* Hf-Rh-Zn compound Hf2RhZn3 in P4mm, using the Hf2RhAu3 cell parameters: GGA-PBEsol density of states N(E) averaged over approximately EF ± 0.2 eV 0.867 states/eV per atom
* TiAgGe2 in P4/nmm: PET-MAD-S 1.6 (machine-learned potential) frequency of the lowest Γ-point optical mode (negative values denote imaginary frequencies) 19.37 cm^-1
* InGaB4As6 in Cm: HSE06 shortest As–neighbor distance in the first coordination shell 2.077 angstrom, maximum first-shell bond length around arsenic 2.156 angstrom
* strontium platinum germanide (Sr2PtGe) in R3m: optB88-vdW cell volume per atom 33.6 Å³/atom
* In3Al4P4Sb3 in R3m: MACE-MPA-0 (machine-learned potential) cell volume per atom 26.2 Å³/atom
* BaHfS3 (barium hafnium sulfide) in R-3: TASK strong optical absorption onset E_onset at 10 μm⁻¹ 3.817 eV, R at 589 nm 16.20 %, index of refraction n for 589 nm light 2.347, k (589 nm) 0.000, index of refraction n for 193 nm light 2.442, k (193 nm) 0.979
* CaHfSiO5 in C2/c: HSE06 E_form -3.39 eV atom⁻¹
* niobium tungsten carbide (NbWC2) in Pmm2, uniaxial [100] strain of +1%: BEEF-vdW density of states N(E) averaged over approximately EF ± 0.4 eV 0.535 states/eV per atom